compound & space group & case & functional & remark & result \\
\hline
a-SiO2 with an OH site density of 4.1 sites/nm² & - & phenol adsorbed, 1.45 nm² of surface per supercell & transition-state theory on rev-vdW-DF2//r2SCAN+rVV10 & not checked against measurements; one patch of a glass that a learned potential made; the reference surface relaxed to a lower form; the slab has a lower form & Arrhenius activation energy of molecular desorption (250 °C) 0.97 eV; log10 of the rate constant of molecular desorption in s⁻¹ (150 °C) 6.6; log10 of the rate constant of molecular desorption in s⁻¹ (250 °C) 8.8; log10 of the rate constant of molecular desorption in s⁻¹ (350 °C) 10.3; log10 of the rate constant of molecular desorption in s⁻¹ (450 °C) 11.4 \\
4H-SiC & P63mc & interstitial Co, 4H polytype, charge +1, spin 1, about C3v symmetry, nucleus: C with 4 Si at 1.89 to 1.95 Å and 1 Co at 2.29 Å, 2.29 Å from the atom with the most spin, mean of 3 alike & HSE06 hybrid DFT & - & isotropic ¹³C hyperfine coupling a 20.9 MHz; axial ¹³C hyperfine coupling b (A∥ = a + 2b) 3.15 MHz; net spin on the atom (in its Voronoi cell) 0.040 electrons; net s spin on the atom (in its PAW sphere) 0.006 electrons; net p spin on the atom (in its PAW sphere) 0.020 electrons \\